{"compound": "Q³ α-cristobalite SiO2(101) surface (4.9 SiOH nm⁻²)", "system": "band of the Si-O stretch of OH bonded to Si (mixed with the motion of the slab's own bonds; the higher in wavenumber of 2 such; one mode per cell) at the reacting site after the step Hf-O-H* + ZrCl4 → Hf-O-ZrCl3* + HCl (earlier: HfCl4 binds at O-H and loses Cl as HCl, then H2O replaces the grafted group's Cl with OH, releasing HCl (three times)), cell area 1.6 nm²", "method": "r2SCAN+rVV10", "remark": "the product may have lower forms", "average length of the stretching bonds [angstrom]": 1.616, "Cartesian interatomic force constant along the bond [eV/Å²]": 28.9, "weight of the assigned motion in the band [%]": 59}
{"compound": "clean Si(111)-2×2 with adatoms", "system": "band of the antisymmetric Si-H stretch of SiH3 bonded to Si (2 modes per cell) at the reacting site after the step SiH4(g) → SiH3* + H* (at an adatom and the nearest rest atom (bare Si and bare Si)), cell area 1.5 nm²", "method": "rev-vdW-DF2", "remark": "the product may have lower forms", "average length of the stretching bonds [angstrom]": 1.498}